Calculated properties

Q: What does r²SCAN+rVV10 give for a ferroelectric Pca2_1 ZrO2(001) film sandwiched between Ti(0001) electrodes under short-circuit conditions (8 cation planes thick, hcp Ti strained to fit the film, abrupt single-domain model, polarization counted from cubic fluorite, at the interface that the polarization points away from) (remark: not checked against measurements; the film became distorted at an interface)?
A: The areal density of contacts between oxygen in the film and titanium in the electrode is 22.5 per nm², the min. contact length (film O to electrode Ti) is 2.06 Å, the mean interfacial bond length between film O and electrode Ti is 2.14 Å, the areal density of contacts between zirconium in the film and titanium in the electrode is 27.5 per nm², the min. contact length (film Zr to electrode Ti) is 2.95 Å and the mean interfacial bond length between film Zr and electrode Ti is 3.45 Å.

Q: What does rev-vdW-DF2//r²SCAN+rVV10 give for HfCl4 adsorbed on a full inhibitor layer of acetylacetone (enol) (bound by Hacac + OH* → C5H7O2* + H2O; 2.5 per nm²) on disordered RuO2/Ru(0001) with 3.8 OH nm⁻², a stand-in for ruthenium's native oxide (1.57 nm² cell) (remark: not checked against measurements; its electronic state is in doubt; one patch of a glass that a learned potential made)?
A: The adsorption energy of the intact molecule, negative when bound is -1.44 eV.